{"compound": "threefold-coordinated Si atom (O_3≡Si•) near the interface of SiO₂ on polar 4H-SiC faces", "system": "4.6 Å into the amorphous SiO2 from interface 1, the Si face, (0001), of 4H-SiC against SiO2, total charge 0, reaction: Si-H → bare Si + H on a nearby anion", "method": "r²SCAN + harmonic transition-state theory", "remark": "one path at one site in one model; only H's modes are counted; no tunnelling; the same calculation in HSE06 missed its lab check", "kinetic isotope effect on the forward rate, hydrogen over deuterium (at 125 °C)": 2.1, "kinetic isotope effect on the forward rate, hydrogen over deuterium (at 400 °C)": 1.7, "kinetic isotope effect on the reverse rate, hydrogen over deuterium (at 125 °C)": 3.8, "kinetic isotope effect on the reverse rate, hydrogen over deuterium (at 400 °C)": 2.4}